{"compound": "monoclinic ordered In₀.₇₅Al₀.₂₅Sb", "space_group": "Cm, #8", "method": "PBE0", "remark": "doubtful: it includes the strain energy of another functional's geometry", "energy relative to the Cm order with 42% unlike pairs [meV/atom]": 5.459}
{"compound": "monoclinic ordered Sn₀.₁₂₅Si₀.₃₇₅Ge₀.₅", "space_group": "Pm, #6", "method": "SCAN", "remark": "doubtful: it includes the strain energy of another functional's geometry", "energy relative to the Cm order with 42% unlike pairs [meV/atom]": -5.932}
{"compound": "monoclinic ordered Al₀.₂₅Ga₀.₇₅N", "space_group": "Cc, #9", "method": "PET-OMAD-S (machine-learned potential)", "energy relative to the Cm order with 42% unlike pairs [meV/atom]": -0.376}
{"compound": "monoclinic ordered Ga₀.₇₅Al₀.₂₅Sb", "space_group": "Cm, #8", "system": "Cm order with 46% unlike pairs", "method": "PBE+D3(BJ)", "energy relative to the Cm order with 42% unlike pairs [meV/atom]": 0.260}
{"compound": "In3AlAs4", "space_group": "Pm", "method": "PBEsol", "remark": "doubtful: it includes the strain energy of another functional's geometry", "energy relative to the Cm order with 42% unlike pairs [meV/atom]": 4.377}
{"compound": "orthorhombic ordered AlP₀.₂₅As₀.₇₅", "space_group": "Amm2, #38", "method": "LDA", "energy relative to the Cm order with 42% unlike pairs [meV/atom]": 1.503}